Computed values

Q: What does HSE give for a neutral Ga vacancy (5-fold site) in tetragonal Ba2MgGa3Al4 (P-4m2) (30 atoms per supercell)?
A: The D(E) averaged from about 0.4 eV below to about 0.4 eV above EF is 0.298 states/eV per atom.

Q: What does BEEF-vdW give for a neutral Hf vacancy in tetragonal HfZrMoRh (P4mm) (32 atoms per supercell)?
A: The D(E) averaged from about 0.4 eV below to about 0.4 eV above EF is 0.839 states/eV per atom.